Task: estimate the transition-state theory on r2SCAN+rVV10 result for bis(acetylacetonato)dicarbonylruthenium adsorbed on methylated amorphous SiO₂ with 2.8 Si-CH₃/nm² and 1.4 OH/nm² (model of SiOCH) (1.45 nm² cell) (remark: not checked against measurements; one patch of a glass that a learned potential made; the slab may have a lower form).
Answer: activation energy for molecular desorption from the Arrhenius equation at 250 °C 0.97 eV, log10 of the frequency factor for molecular desorption in s⁻¹ at 250 °C 19.8, log10 of the molecular desorption rate constant in s⁻¹ at 150 °C 8.1, log10 of the molecular desorption rate constant in s⁻¹ at 250 °C 10.4, log10 of the molecular desorption rate constant in s⁻¹ at 350 °C 11.9 and log10 of the molecular desorption rate constant in s⁻¹ at 450 °C 12.9

Task: estimate the transition-state theory on rev-vdW-DF2//r2SCAN+rVV10 result for isopropoxodimethylaluminium adsorbed on a full inhibitor layer of acetylacetone (enol) (bound by Hacac → C5H7O2* + ½ H2; 2.7 per nm²), less one molecule per cell, on clean (110) facet of W (1.48 nm² cell) (remark: not checked against measurements; with estimated vibrations).
Answer: activation energy for molecular desorption from the Arrhenius equation at 250 °C 2.13 eV, log10 of the molecular desorption rate constant in s⁻¹ at 150 °C -5.5, log10 of the molecular desorption rate constant in s⁻¹ at 250 °C -0.6 and log10 of the molecular desorption rate constant in s⁻¹ at 350 °C 2.7

Q: What does transition-state theory on ωB97M-V//r2SCAN+rVV10 give for pyrrole adsorbed on a-HfO₂ slab with 6.7 surface OH per nm² (1.19 nm² cell) (remark: not checked against measurements; one patch of a glass that a learned potential made)?
A: The activation energy for molecular desorption from the Arrhenius equation at 250 °C is 0.85 eV, the log10 of the molecular desorption rate constant in s⁻¹ at 150 °C is 6.4, the log10 of the molecular desorption rate constant in s⁻¹ at 250 °C is 8.4, the log10 of the molecular desorption rate constant in s⁻¹ at 350 °C is 9.7 and the log10 of the molecular desorption rate constant in s⁻¹ at 450 °C is 10.6.

Task: estimate the transition-state theory on HSE06-D3(BJ)//r2SCAN+rVV10 result for MoO2Cl2 adsorbed on a full inhibitor layer of benzenethiol (bound by PhSH + NH2* → C6H5S* + NH3; 3.4 per nm²), less one molecule per cell, on amorphous Si₃N₄, surface groups: 4.3 NH₂/nm² + 4.3 NH/nm² (1.16 nm² cell) (remark: not checked against measurements; one patch of a glass that a learned potential made; the slab has a lower form; with estimated vibrations).
Answer: activation energy for molecular desorption from the Arrhenius equation at 400 °C 1.28 eV, log10 of the molecular desorption rate constant in s⁻¹ at 250 °C 5.0, log10 of the molecular desorption rate constant in s⁻¹ at 400 °C 7.7 and log10 of the molecular desorption rate constant in s⁻¹ at 550 °C 9.5

Task: estimate the transition-state theory on optB88-vdW//r2SCAN+rVV10 result for bis(acetylacetonato)dicarbonylruthenium adsorbed on a full inhibitor layer of (dimethylamino)trimethylsilane (bound by SiMe3(NMe2) → SiC5H14N* + ½ H2; 1.9 per nm²) on clean (0001) facet of Ru (1.57 nm² cell) (remark: not checked against measurements; the inhibitors move aside, over an unknown barrier; with estimated vibrations).
Answer: activation energy for molecular desorption from the Arrhenius equation at 250 °C 1.18 eV, log10 of the molecular desorption rate constant in s⁻¹ at 150 °C 6.4, log10 of the molecular desorption rate constant in s⁻¹ at 250 °C 9.1 and log10 of the molecular desorption rate constant in s⁻¹ at 350 °C 10.9